With r2SCAN+rVV10, we obtain for a shorted Hf0.5Zr0.5O2 FeCAP (Pca21 phase, (001) orientation) with RuAl(110) on both sides (8 cation planes thick, ordered alloy, CsCl-type RuAl strained to fit the film, abrupt single-domain model, polarization counted from cubic fluorite, polarized from bottom to top, with one O moved from the film's outermost layer into the electrode at the top interface, one per 79 Å², neutral cell) (remark: not checked against measurements) a defect-induced change in total Bader electron population of the bottom electrode's host atoms of 0.12, a number of electrons accepted from the defect by the atoms of the top electrode itself, from Bader charge analysis of -0.49, a Bader charge of the moved O of -1.42 e and a depth of the moved O past the electrode's first metal plane of 0.95 Å.

With r2SCAN+rVV10, we obtain for the Pt/o-Hf0.5Zr0.5O2/Pt stack in short circuit ((001)-oriented Pca2_1 film, (110)-oriented metal) (8 cation planes thick, ordered alloy, fcc Pt strained to fit the film, abrupt single-domain model, polarization counted from cubic fluorite, polarized from bottom to top, with one O vacancy in the outermost layer at the top interface, one per 79 Å², neutral cell) (remark: not checked against measurements; the electrode is strained by up to 5.7%; an electrode reconstructed) a defect-induced change in total Bader electron population of the bottom electrode's host atoms of 0.01 and a number of electrons accepted from the defect by the atoms of the top electrode itself, from Bader charge analysis of 0.88.

With r2SCAN+rVV10, we obtain for a short-circuited TaN(111)/Hf0.5Zr0.5O2(001)/TaN(111) capacitor with a polar Pca2_1 film and Ta-terminated electrodes (8 cation planes thick, ordered alloy, rock-salt TaN strained to fit the film, abrupt single-domain model, polarization counted from cubic fluorite, polarized from bottom to top, with one O moved from the film's outermost layer into the electrode at the top interface, one per 79 Å², neutral cell) (remark: not checked against measurements; an electrode reconstructed; the vacancy moved or changed its form; the defect is spread over several sites) a defect-induced change in total Bader electron population of the bottom electrode's host atoms of 0.03, a number of electrons accepted from the defect by the atoms of the top electrode itself, from Bader charge analysis of -0.16, a Bader charge of the moved O of -1.38 e and a depth of the moved O past the electrode's first metal plane of 1.64 Å.